Calculated properties

According to r2SCAN, TlCsSe (space group C2/m) has a static dielectric constant of 9.8.
According to PBEsol, AuCa2 (space group Cmce) (-0.5% uniaxial strain parallel to [100]) has an atomic volume of 32.7 Å3/atom.
According to PET-OMat-S+D3(BJ) (machine-learned potential), In4Se5S (space group Cm) (-2.4% uniaxial strain parallel to [010]) has an elastic strain energy of 3.987 meV/atom and a stress along the uniaxial loading direction (positive for tension) of -2.166 GPa.
According to PBEsol, V2ScN (space group Cmmm) has a lowest q = 0 optical phonon frequency ν_opt (minus sign if imaginary) of 199.4 cm^-1.